{"formula": "H interstitial near the interface between HfO2/SiO2 and Si0.75Ge0.25(001) strained to Si", "case": "1.4 Å into the amorphous SiO2 from interface 4, the lower (001) face of Si0.75Ge0.25 against SiO2, bonded to 1 Si at charge +1, bonded to 1 Si at charge -1", "xc": "hybrid DFT (HSE06)", "remark": "one site in one model; its rebonding leaves an atom further out short of a bond; this method missed its lab check", "+1/0 CTL relative to the Si0.75Ge0.25 VBM [eV]": 0.19, "E_CBM(Si0.75Ge0.25) − ε(+1/0) [eV]": 0.73, "Fermi level above the amorphous HfO2 VBM at which charge states +1 and 0 have equal formation energy [eV]": 3.69, "E_CBM(a-HfO2) − ε(+1/0) [eV]": 1.86, "Fermi level above the amorphous SiO2 VBM at which charge states +1 and 0 have equal formation energy [eV]": 4.28, "E_CBM(a-SiO2) − ε(+1/0) [eV]": 3.19}